Simulation summary

crystal	space group	method	E$_{g}$(G0W0) − E$_{g}$(HSE06) [eV]
CdBeS2	Pna21	derived from G0W0 from HSE06	0.63
Sr2Bi2Se5	P-3m1	derived from G0W0 from HSE06	0.27